Crystal  Space group  Method  Theoretical electronic band gap [eV]
V2Co  I4/mcm, No. 140  SCAN  0.00